Computed values

DFT (PBE) run on Ga₂Al₂Se₃S₃ (space group Cm) (remark: doubtful: it includes the strain energy of another functional's geometry) finished: energy of mixing from GaAlS3 and GaAlSe3 in the Cm structure = 9.460 meV/atom